Computed values

| crystal | symmetry | system | functional | remark | defect formation energy [eV] |
|---|---|---|---|---|---|
| Cu$_{4}$Ba$_{3}$P$_{4}$ | No. 164 | B$_{i}^{0}$, 33-atom cell, chemical potentials of the pure elements | LDA | doubtful: it includes the strain energy of another functional's geometry | -0.06 |
| NbOBrI$_{2}$ | No. 5 | V$_{Br}^{0}$, 30-atom cell, chemical potentials of the pure elements | rVV10 | - | 2.63 |
| Mg$_{5}$CaP$_{4}$ | No. 164 | V$_{P}^{0}$ (next to 3 Ca and 4 Mg), 40-atom cell, chemical potentials of the pure elements | r²SCAN | - | 4.25 |
| BiAgPd$_{6}$ | No. 123 | Ag$_{i}^{0}$, 32-atom cell, chemical potentials of the pure elements | PET-OMat-S (machine-learned potential) | - | 3.46 |